At the DFT-LDA level, Ge3O8Sn (C2/m) (-0.5% [001] uniaxial strain) shows a maximum first-shell Sn–neighbour separation r_max of 2.020 Å and an average transverse strain of 0.182 %.
At the GGA-PBEsol level, TiMo2SnSe8 (titanium molybdenum tin selenide) (C2/m) (-1% [001] uniaxial strain) shows a maximum first-shell Sn–neighbour separation r_max of 2.745 Å and an average transverse strain of 0.218 %.
According to rev-vdW-DF2, SnTiMoTe6 (tin titanium molybdenum telluride) (Cm) ((001) plane strained biaxially by +1%) has a maximum first-shell Sn–neighbour separation r_max of 3.050 Å and an ε_zz (z normal to the (001) plane) of -0.317 %.
At the GGA-PBE level, SnPbGe2 (tin lead germanide) (Pmm2) (+0.8% [001] uniaxial strain) shows a maximum first-shell Sn–neighbour separation r_max of 2.922 Å and an average transverse strain of -0.253 %.
At the GGA-PBE level, TiSnS4 (titanium tin sulfide) (Imma) ((001) plane strained biaxially by -3%) shows a maximum first-shell Sn–neighbour separation r_max of 2.657 Å and an ε_zz (z normal to the (001) plane) of 2.624 %.
According to r²SCAN, SnPbHf2O6 (tin lead hafnium oxide) (Amm2) ((010) plane strained biaxially by +1%) has a maximum first-shell Sn–neighbour separation r_max of 2.158 Å and an ε_zz (z normal to the (010) plane) of -0.759 %.
At the GGA-PBE level, Ge2N8Si3Sn (Pm) ((010) plane strained biaxially by +2.4%) shows a maximum first-shell Sn–neighbour separation r_max of 2.054 Å and an ε_zz (z normal to the (010) plane) of -0.793 %.
At the GGA-PBEsol level, Ag4PdCuSn2 (Pm) (-1.5% biaxial strain in the (001) plane) shows a maximum first-shell Sn–neighbour separation r_max of 3.041 Å and an ε_zz (z normal to the (001) plane) of 2.207 %.
According to GGA-PBE, Ag4In2SnSb (silver indium tin antimonide) (Pmm2) (P = 4.5 GPa) has a maximum first-shell Sn–neighbour separation r_max of 3.231 Å and a relative change in volume ΔV/V_0 of -6.742 %.
At the GGA-PBE level, BaPbSn2O6 (Pmm2) (at 16 GPa) shows a maximum first-shell Sn–neighbour separation r_max of 2.038 Å and a relative change in volume ΔV/V_0 of -9.491 %.
At the rev-vdW-DF2 level, GeSSeSn (Pmc2_1) shows a maximum first-shell Sn–neighbour separation r_max of 2.854 Å.
According to GGA-PBE, GeSiSn (Cm) ((100) plane strained biaxially by +2.4%) has a maximum first-shell Sn–neighbour separation r_max of 2.813 Å and an ε_zz (z normal to the (100) plane) of -1.574 %.
According to GGA-PBEsol, Ge3S2Se3Sn3Te (Amm2) has a maximum first-shell Sn–neighbour separation r_max of 3.162 Å.
According to r²SCAN, Ge2Si3Sn (Imm2) ((001) plane strained biaxially by -2.4%) has a maximum first-shell Sn–neighbour separation r_max of 2.573 Å and an ε_zz (z normal to the (001) plane) of 1.794 %.
According to GGA-PBE, K2SnTe3 (potassium tin telluride) (Cmce) ((010) plane strained biaxially by -1.5%) has a maximum first-shell Sn–neighbour separation r_max of 2.863 Å and an ε_zz (z normal to the (010) plane) of 0.902 %.
At the GGA-PBE level, SSeSn4Te2 (P2/m) ((001) plane strained biaxially by -1.5%) shows a maximum first-shell Sn–neighbour separation r_max of 3.181 Å and an ε_zz (z normal to the (001) plane) of 1.548 %.
At the rev-vdW-DF2 level, PbSn3O4 (lead tin oxide) (Cm) (P = 0.5 GPa) shows a maximum first-shell Sn–neighbour separation r_max of 2.473 Å and a relative change in volume ΔV/V_0 of -1.789 %.
At the PBE+D3(BJ) level, S3SeSn2 (Cm) ((100) plane strained biaxially by -1.2%) shows a maximum first-shell Sn–neighbour separation r_max of 2.694 Å and an ε_zz (z normal to the (100) plane) of 0.972 %.
According to DFT-LDA, Ni3Sn2Sb2 (Cm) (+1% biaxial strain in the (001) plane) has a maximum first-shell Sn–neighbour separation r_max of 2.956 Å and an ε_zz (z normal to the (001) plane) of -0.964 %.
At the GGA-PBEsol level, the Cu-In-Sn compound CuIn2Sn2 (C2/c) ((100) plane strained biaxially by +1%) shows a maximum first-shell Sn–neighbour separation r_max of 2.726 Å and an ε_zz (z normal to the (100) plane) of -0.727 %.
According to GGA-PBE, Ge2N4Sn (Pm) (-1.5% [100] uniaxial strain) has a maximum first-shell Sn–neighbour separation r_max of 2.054 Å and an average transverse strain of 0.394 %.
At the GGA-PBEsol level, Ge5Si6Sn5 (Cm) ((001) plane strained biaxially by +0.75%) shows a maximum first-shell Sn–neighbour separation r_max of 2.760 Å and an ε_zz (z normal to the (001) plane) of -0.496 %.
According to r²SCAN, Ge4Si3Sn (Pmm2) ((001) plane strained biaxially by -4.5%) has a maximum first-shell Sn–neighbour separation r_max of 2.566 Å and an ε_zz (z normal to the (001) plane) of 3.353 %.
At the r²SCAN level, Ge2SiSn (Pmm2) ((010) plane strained biaxially by -2%) shows a maximum first-shell Sn–neighbour separation r_max of 2.580 Å and an ε_zz (z normal to the (010) plane) of 1.191 %.